{"compound": "Al12Sb3PAs8", "space_group": "Cm", "method": "r2SCAN", "remark": "doubtful: it includes the strain energy of another functional's geometry", "ΔH_mix relative to Al₃PAs₂ (Imm2) and Al₃SbAs₂ (Imm2) [meV per atom]": 7.061}